Crystal; System; Method; PL band width W(300 K) for hole capture by the -1 state [eV]
α-Ga2O3; N incorporated on the O sublattice (NO); r2SCAN with HSE06 band edges; 0.63